DFT results

Q: What does rev-vdW-DF2 give for MoCl5 adsorbed on Mo(110) already carrying 10.7 H adatoms per square nanometre (in-plane cell area 1.12 nm²) (remark: the layer rearranges into a higher form than its reference, and a lower one may exist; an adsorbed state may be short-lived; it may split as it lands; a ligand has nearly left the adsorbed molecule)?
A: The shortest adsorbate-surface Mo-Mo bond length is 2.56 Å, the shortest interfacial Cl–Mo bond, adsorbate Cl to surface Mo is 2.52 Å and the maximum Mo–Cl bond distance in the adsorbate is 2.90 Å.

Task: estimate the rev-vdW-DF2 result for surface-bound Mo(C6H6)(NH2) on (001)-oriented, Mo/N-terminated beta-phase Mo2N.
Answer: shortest adsorbate-surface Mo-Mo bond length 2.77 Å, shortest interfacial C–Mo bond, adsorbate C to surface Mo 2.61 Å, shortest interfacial N–Mo bond, adsorbate N to surface Mo 2.11 Å, maximum Mo–C bond distance in the adsorbate 2.35 Å, length of the longest C-C bond within the adsorbed species 1.44 Å and molybdenum–nitrogen bond length in the adsorbate 2.12 Å